Simulation summary

We ran r²SCAN on Gd3YO6 (Cmc21) (remark: has imaginary modes) and found that its minimum phonon frequency (negative if imaginary) is -37 1/cm, its high-frequency edge of the phonon DOS is 635 1/cm and its highest zone-centre LO frequency is 624 1/cm.
When SrCa3Se4 (Cmmm) (evaluated at temperature T = 600 K) is calculated with r2SCAN+rVV10, the a-axis lattice thermal conductivity of a single 100 nm grain is 3.2 W/(m·K), the lattice thermal conductivity along the b axis within a single 100 nm grain is 2.8 W/(m·K) and the c-axis lattice thermal conductivity of a single 100 nm grain is 3.4 W/(m·K).
We ran PBEsol+U on NbVO4 (I41md) (remark: without LO-TO splitting) and found that its highest optical phonon frequency at Γ is 803 1/cm.
We ran r2SCAN + spin-orbit coupling on electrons in MgZnSe2 (Pmn21) and found that its thermoelectric power (TEP) at 600 K with doping of 1e+18 per cubic centimetre is -363 μV/K, its thermoelectric power (TEP) at 600 K with doping of 1e+19 per cubic centimetre is -178 μV/K and its thermoelectric power (TEP) at 600 K with doping of 1e+20 per cubic centimetre is -55 μV/K.
When Nd2TeS2 (P-3m1) (evaluated at temperature T = 300 K) is calculated with r2SCAN+rVV10, the phonon frequency at 50% of cumulative κ_lat (grain size 100 nm) is 61 1/cm and the phonon frequency at 90% of cumulative κ_lat (grain size 100 nm) is 118 1/cm.
We ran r2SCAN+U+rVV10 and HSE06 on ZnMn3O10 (P1) and found that its strongest IR peak position is 466 1/cm, its integrated IR intensity (strongest peak) is 2628 km/mol, its total infrared absorption intensity is 9963 km/mol and its highest infrared-active longitudinal optical mode frequency is 1602 1/cm.
When ZnSc2VO6 (P1) is calculated with r2SCAN+U and HSE06, the ε_inf is 4.54, the lattice contribution to the permittivity ε_latt is 17.2, the index of refraction (n) is 2.13, the birefringence is 0.105, the reflectivity below the band gap is 0.130 and the electronic polarizability αe is 14.1 Å³ per formula unit.
We ran r2SCAN + spin-orbit coupling on p-type carriers in NdPdAs (P63/mmc) (remark: The undoped crystal's own electrons and holes change the coefficient by 10 μV/K or more up to 10²⁰ per cm³ at 300 K, up to 10²¹ at 600 K and up to 10²¹ at 900 K, and the second set's often at heavier doping and lower temperature too. Those values, of which some even have their sign reversed, hang on the overlap, and on giving electrons and holes the same relaxation time. r2SCAN can close a real gap. In the DFT code and without spin-orbit coupling, HSE06 gives these bands no gap) and found that its (S²σ/τ)_max at room temperature is 0.89 ×10¹⁰ W/(m K² s), its (S²σ/τ)_max at T = 600 K is 2.1 ×10¹⁰ W/(m K² s) and its (S²σ/τ)_max at T = 900 K is 2.4 ×10¹⁰ W/(m K² s).